According to PBE+D3(BJ), a two-dimensional (2D) nanosheet of WMoSe4 (space group C2/m) (1 monolayer) has an ionisation energy of 5.17 eV.